DFT results

formula & system & theory & VBM depth below vacuum [eV] \\
\hline
Hg1 Se1 & atomically thin sheet & HSE03 & 5.5 \\